DFT results

Compound & Case & Theory & Remark & ¹¹⁹Sn isotropic hyperfine parameter [MHz] & Axial component b of the tin-119 hyperfine tensor (A∥ = A$_{iso}$ + 2b) [MHz] \\
\hline
rutile SnO$_2$ & substitutional N impurity at the O site (N$_{\mathrm{O}}$), charge +3, spin 1, about C1 symmetry, nucleus: Sn with 6 O at 1.98 to 2.31 Å, 2.99 Å from the atom with the most spin & DD-PBE0 on HSE06 geometries & this charge is never the stable one; the isotropic part lacks core polarization & -68.9 & -8.91 \\